First-principles data

crystal	system	theory	remark	result
(Be, Hf)-codoped w-AlN with Be on 16.7% and Hf on 16.7% of cation sites	fully relaxed, single Al32Be8Hf8N48 SQS, single domain	HSE06	not checked against measurements	piezoelectric constant e33 2.52 C/m²; piezoelectric constant e31 -0.49 C/m²; piezoelectric constant e15 -0.10 C/m²; piezoelectric stress constant e31,f of a clamped thin film -1.73 C/m²
MoCl4 + AlI3 → MoCl3I + AlClI2 (gas-phase ligand exchange)	-	r²SCAN-D4//ωB97X-D3(BJ)	not checked against measurements	reaction enthalpy ΔH_r (298 K) -18.6 kJ/mol